{"compound": "beta-MoB2", "space_group": "R-3m, rhombohedral", "method": "PBEsol", "density of states N(E) averaged over approximately EF ± 0.4 eV [states/eV per atom]": 0.292}
{"compound": "monoclinic GaAgSr2", "space_group": "P21/m, monoclinic", "system": "neutral vacant Ga site (Vac_Ga), relative to the pure elements, supercell of 32 atoms", "method": "PBEsol", "defect formation energy [eV]": 0.98}
{"compound": "tetragonal Al2Ga2Mg(100) surface", "space_group": "I4/mmm, tetragonal", "system": "4.1-Å-thick slab", "method": "r2SCAN", "remark": "doubtful", "vacuum work function [eV]": 4.18}
{"compound": "monoclinic SnVHfS6", "space_group": "Cm, monoclinic", "method": "PET-OMat-S+D3(BJ) (machine-learned potential)", "remark": "without LO-TO splitting", "ω_max(Γ) [cm⁻¹]": 339}
{"compound": "monoclinic VHf3S4Se4", "space_group": "Pm, monoclinic", "system": "two-dimensional crystal, 1-layer", "method": "r²SCAN+D3(BJ)", "vacuum work function [eV]": 5.98}
{"compound": "hexagonal Ir3Cr(0001) surface", "space_group": "P63/mmc, hexagonal", "system": "8.5-Å-thick slab", "method": "LDA", "remark": "doubtful", "density of states N(E) averaged over approximately EF ± 0.2 eV [states/eV per atom]": 1.043}
{"compound": "orthorhombic Mo6Ti(100) surface", "space_group": "Fmmm, orthorhombic", "system": "6.3-Å-thick slab", "method": "HSE06", "remark": "doubtful: it includes the strain energy of another functional's geometry", "E_surf [J/m2]": 3.43}
{"compound": "RbK2SnSb3", "space_group": "Cm", "system": "(010) surface, 4.3 Å film", "method": "LDA", "calculated band gap [eV]": 0.21}